First-principles data

crystal  system  method  remark  E_seg relative to the middle of the film (negative means favorable) [eV per Sm]
freestanding Hf0.5Zr0.5O2 membrane with (001) faces and 6 cation layers, derived from the polar oIII polymorph (Pca2_1)  polar c axis, alternate Hf and Zr layers, 1 × 2 in-plane cell, OH⁻/H⁺ passivation (2 of each, OH⁻ on the positive face, H⁺ on the negative face), 2 Sm-for-Hf substitution and 1 O vacancy per 53 Å² cell, dopants in the outermost cation plane at the positive face  one-shot HSE06 on r2SCAN+rVV10 orbitals and geometries  the same calculation in r2SCAN+rVV10 missed its lab check; includes a lasting rearrangement of the host; the doped film is only metastable with the dopants in the middle; includes a rearrangement of a face with the dopants in the middle  -0.343